Calculated properties

r²SCAN gives SnB2TiO6 (space group R-3, #148) (+1.6% biaxial strain in the (11-20) plane) a lowest Γ-point phonon frequency excluding acoustic modes (imaginary reported as negative) of -107.5 cm⁻¹, a ⟨ε∞⟩ of 5.210 and a direction-averaged n(0) of 2.283.

r2SCAN+D3(BJ) gives PtTe (space group R-3m, #166) (+1.2% uniaxial strain along [1-100]) a lowest Γ-point phonon frequency excluding acoustic modes (imaginary reported as negative) of 87.50 cm⁻¹.

PBEsol gives Cu3Ag (space group I4/mmm, #139) a density of states within about 0.2 eV of the Fermi energy of 0.294 states/eV per atom and a mean magnitude of the group velocity on the Fermi surface of 10.84 10⁵ m/s.

r2SCAN+D3(BJ) gives LaSc2LuO6 (space group P3m1, #156) a ΔHf of -3.70 eV/atom.

r²SCAN gives orthorhombic lanthanum yttriate (at 6 GPa) a lowest Γ-point phonon frequency excluding acoustic modes (imaginary reported as negative) of 74.83 cm⁻¹, a ⟨ε∞⟩ of 4.279 and a direction-averaged n(0) of 2.068.

HSE06 predicts that Ge5Si3 (space group Pm) has a volume of 21.7 Å3/atom.

MN15 gives Mg2SSe (space group P3m1, #156) a calculated band gap of 5.06 eV.

LDA predicts that Ti2ZrN3 (space group I4/mmm) (on the lattice of Ti2NbN3) has a density of states within about 0.2 eV of the Fermi energy of 0.348 states/eV per atom.

GFN1-xTB (tight binding) gives InGa2P2As (space group I-4m2, #119) a volume of 23.7 Å3/atom.

HSE06 predicts that FeP4 (space group C2221) has a lowest Γ-point phonon frequency excluding acoustic modes (imaginary reported as negative) of 177.1 cm⁻¹.

r²SCAN predicts that CaTe2 (space group I4/mcm, #140) has a Hill shear modulus of 22.33 GPa, a Young's modulus (Voigt–Reuss–Hill average) of 56.22 GPa, an elastic tensor component C11 of 66.16 GPa, an elastic tensor component C12 of 49.74 GPa and an elastic tensor component C13 of 16.05 GPa.

PET-OMat-S+D3(BJ) (machine-learned potential) gives Cd2Sn2NAs3 (space group C2, #5) a Hill shear modulus of 24.26 GPa, a Young's modulus (Voigt–Reuss–Hill average) of 64.27 GPa, a Poisson's ratio (Voigt–Reuss–Hill average) of 0.325, a polycrystalline longitudinal elastic wave velocity vl of 3.962 km s⁻¹, a S-wave velocity of the polycrystalline material of 2.019 km s⁻¹ and a Debye temperature from elastic constants of 232.1 K.